Computed values

Compound  System  Method  Mean Bi–O bond length to the ligand's alcohol group [Å]  dav(Bi–O_carboxyl) [Å]  Average bismuth–water bond length [Å]  Number of solute–outer water hydrogen bonds with the solute as donor  Number of HOH···solute hydrogen bonds from the outer waters
aqueous [Bi(C6H4O7)(H2O)3]⁻  pentagonal pyramidal, singlet, ligand bound by 1 alcohol O and 2 carboxyl O; ligand, in any protonation state: citrate  B3LYP-D4/C-PCM with 12 explicit outer waters  2.130  2.423  2.523  5  10